ZnMnS₂ [R3m], same cell size and shape as CdMnS₂ by GGA-PBEsol → average electron effective mass 0.12 m_e
tungsten triselenide [P4/ncc], -0.5% (001) biaxial strain by r²SCAN+D3(BJ) → average electron effective mass 0.35 m_e
GaSi₂VO₈ [I4̄m2] by GGA-PBE → average electron effective mass 2.52 m_e
TiSi₃C₄ [P3m1] by DFT-LDA → average electron effective mass 1.00 m_e
SrMg₂CdH₈ [P3̄m1] by optB88-vdW → average electron effective mass 0.38 m_e
ordered In₀.₅Ga₀.₅AlO₃ [R3], -3.6% (0001) biaxial strain by DFT-LDA → average electron effective mass 0.36 m_e
yttrium orthoaluminate [R32], -3% [0001] uniaxial strain by DFT-LDA → average electron effective mass 0.49 m_e
ordered AlP₀.₈₇₅As₀.₁₂₅ [Cm] by rSCAN (remark: doubtful) → average electron effective mass 0.23 m_e